With PW91, we obtain for rhombohedral Sn₃PbS₄ (#166) a calculated VBM–CBM gap of 0.0 eV.
Calculations on tetragonal Zr₂SrCaO₆ (#123) (at a pressure of 20 GPa) with optB88-vdW yield a calculated VBM–CBM gap of 3.5 eV.
With optB88-vdW, we obtain for orthorhombic Ni₄PtPdFe₂ (#25) a calculated VBM–CBM gap of 0.0 eV.
With HSE06@PBE, we obtain for Ga2SeS (P3m1) (-4.5% biaxial strain in the (0001) plane, other dimensions held) a calculated VBM–CBM gap of 2.1 eV.
With HSEsol, we obtain for rhombohedral Hg₂Pb₃S₃Se₂ (#160) a calculated VBM–CBM gap of 0.4 eV.
Calculations on a 2D slab of SnGeSeTe (uniaxial ΔL/L0 = -1.6% along the in-plane direction orthogonal to a shortest lattice vector) with HSE06@PBE yield a calculated VBM–CBM gap of 1.0 eV.
Experiment gives HfO2 (phase not stated) a band gap of 5.6 eV. With PBE0@PBE, we obtain for cubic HfO2 (Fm-3m) a calculated VBM–CBM gap of 6.3 eV.
Calculations on cubic TlNa₃F₆ (#225) with r2SCAN yield a calculated VBM–CBM gap of 4.2 eV.